DFT results

| crystal | system | functional | remark | electronic energy of reaction [eV] | reaction free energy ΔG(T = 200 °C, pi = 1 bar for each gas) [eV] | reaction free energy ΔG(T = 300 °C, pi = 1 bar for each gas) [eV] | reaction free energy ΔG(T = 400 °C, pi = 1 bar for each gas) [eV] |
|---|---|---|---|---|---|---|---|
| reaction IrCl(CO)3(g) + 1/6 (CH3)2NNH2(g) → Ir(s) + 1/3 HCN(g) + 3 CO(g) + HCl(g) | - | r2SCAN+rVV10//rev-vdW-DF2 | this method missed its lab check, putting depositions too far uphill | 2.59 | 0.25 | -0.18 | -0.61 |
| solid molybdenum formation via MoCl₄(g) + 2/3 B₂H₆(g) → Mo(s) + 4/3 BCl₃(g) + 2 H₂(g) | - | RPBE//rev-vdW-DF2 | this method missed its lab check, putting depositions too far uphill | -0.86 | -1.86 | -2.01 | -2.18 |
| reaction Rh(acac)3(g) + 3/2 Si2H6(g) → Rh(s) + 3 SiH3OC(CH3)(CHC(CH3)(O))(g) | acac: acetylacetonate | r2SCAN+rVV10//rev-vdW-DF2 | this method missed its lab check, putting depositions too far uphill | -1.33 | -1.88 | -2.00 | -2.12 |
| reaction Ru(EtCp)(dmpd)(g) + 14 HCOOH(g) → Ru(s) + 28 CO(g) + 24 H2(g) | dmpd: 2,4-dimethylpentadienyl | r2SCAN+rVV10//rev-vdW-DF2 | this method missed its lab check, putting depositions too far uphill | 38.64 | 7.93 | 2.83 | -2.31 |
| reaction Ti(CH3)2Cp2(g) + 3 Al(C2H5)3(g) → Al3Ti(s) + 12/5 CpH(g) + 9 C2H4(g) + 53/10 H2(g) | - | rev-vdW-DF2 | this method missed its lab check, putting depositions too far uphill | 9.31 | 0.01 | -1.62 | -3.23 |